Simulation summary

tetragonal Pd4Se in P-421c, tetragonal was studied in r2SCAN, where its interband ε2 (3 eV) equals 12 and its interband ε2 (5 eV) equals 6.9.
tetragonal MnPd9Ag2 in P4/mmm, tetragonal was studied in r2SCAN, where its elastic constant (C11) equals 196 GPa, its elastic constant (C12) equals 146 GPa, its elastic constant (C13) equals 142 GPa, its elastic constant (C33) equals 196 GPa, its elastic constant (C44) equals 75.8 GPa and its elastic constant (C66) equals 77.6 GPa.
Ba2Au3Ga4Si in P-4m2 was studied in r2SCAN, where its states at the Fermi level equals 0.51 per eV per atom.
Within r2SCAN, TiO2 in I4/mmm is found to have an electron density of states mass of 0.75 m_e, an effective density of conduction states at 300 K of 1.6e+19 per cm³, a distance to the next conduction band of 1.19 eV, a hole mass of 1.3 m_e, a hole density of states mass of 1.6 m_e and an effective density of valence states at 300 K of 4.9e+19 per cm³. In the lab, TiO2 (anatase, I41/amd) shows a hole mass of 0.8 m_e (298 K).
Within r2SCAN+rVV10, rhombohedral Hf2PSe2 in R-3m, rhombohedral is found to have an elastic constant (C11) of 164 GPa, an elastic constant (C12) of 37.5 GPa, an elastic constant (C13) of 16.0 GPa, an elastic constant (C33) of 56.6 GPa, an elastic constant (C44) of 16.2 GPa and an elastic constant (C14) of -5.8 GPa.
Within r2SCAN+rVV10, monoclinic C15H17NO2S in P21, monoclinic is found to have a formation energy of -0.1 eV per atom.
triclinic NiInF6 in P-1, triclinic was studied in r2SCAN+U, where its magnetisation equals 0.12 T.
orthorhombic Rb2PtSe2 in Immm, orthorhombic was studied in r2SCAN+rVV10, where its shear modulus equals 17.5 GPa, its Young's modulus equals 44.9 GPa, its Poisson ratio equals 0.29, its density equals 6.06 g/cm³, its hydrostatic bulk modulus equals 33.0 GPa and its universal anisotropy index equals 1.8.
Rb2Sn(OH)6 in R-3 was studied in r2SCAN, where its mean Bader basin volume (Rb) equals 24.2 Å³, its mean Bader basin volume (Sn) equals 10.0 Å³, its mean Bader basin volume (O) equals 16.5 Å³ and its mean Bader basin volume (H) equals 2.2 Å³.
trigonal NaAgMoCl6 in P-31c, trigonal was studied in r2SCAN+U, where its site moments (Mo) equals 1.48 μB.
Within r2SCAN, tetragonal VMnAs in P4/nmm, tetragonal is found to have a bulk modulus of 112 GPa.
hexagonal V4AuC2Sb in P-6m2, hexagonal was studied in r2SCAN with spin–orbit coupling, where its orbital moments (spins along c, Au) equals 0.002 μB and its orbital moments (spins along a, Au) equals 0.005 μB.
La2Ir9B6 in P6/mmm was studied in r2SCAN, where its mean Bader charge (La) equals 1.70 e, its mean Bader charge (Ir) equals -0.43 e and its mean Bader charge (B) equals 0.08 e.
tetragonal Cs2RhBr5 in I4mm, tetragonal was studied in r2SCAN+rVV10 shifted to the HSE06 gap, where its computed onset above band gap equals 0.10 eV, its onset of direct absorption at 10 per μm equals 3.27 eV, its direct absorption at 589 nm equals 0.71 per μm and its efficiency of an ideal solar cell 0.5 μm thick by direct absorption equals 16.4 %.
Within r2SCAN, monoclinic Fe2Pd5Pt5 in C2/m, monoclinic is found to have a field gradient Vzz (Fe) of 1.49 ×10²¹ V/m² and a field gradient's asymmetry (Fe) of 0.73.
monoclinic K2Tl3NpS6 in C2/m, monoclinic was studied in r2SCAN+rVV10, where its energy above hull equals 137 meV/atom, its cohesive energy equals 3.62 eV/atom, its density equals 5.56 g/cm³ and its formation energy with spin-orbit coupling equals -0.922 eV/atom.